Simulation summary

With PBE, we obtain for Si2GeO6 [C2] (+2.4% biaxial strain in the (001) plane) (remark: doubtful) a hole effective mass m<sub>h</sub>* harmonically averaged over directions of 3.266 m_e.